Computed values

According to r²SCAN, KAg9Zn2 in I41/amd has an average volume per atom of 19 Å^3/atom.
According to r2SCAN+U, KNa2BaFeTi3Si4O18 in P1 has a highest magnetic moment on any atom of 3.91 Bohr magnetons, a volume magnetization μ_0M of 0.00 T and an E(lowest non-FM order) − E(FM) of -2 meV per magnetic atom.